Simulation summary

PET-OMAD-S (machine-learned potential) gives Pt<sub>3</sub>B<sub>2</sub> (space group R-3c) a bulk modulus of 256 GPa.

PBEsol gives AgCuBi (space group C2/m) a bulk modulus of 63 GPa.